DFT results

- m-hafnium dioxide, nearest-neighbor Li_i–Y_Hf pair, net charge 0 e: DFT-r2SCAN (remark: such values missed their lab check, which had only other elements) initial-state Hf 4f binding-energy shift from the perfect crystal (one atom 2.0 Å from the defect's centre) 0.02 eV, initial-state Hf 4f binding-energy shift from the perfect crystal (one atom 2.3 Å from the defect's centre) 0.02 eV, initial-state Hf 4f binding-energy shift from the perfect crystal (one atom 4.6 Å from the defect's centre) 0.12 eV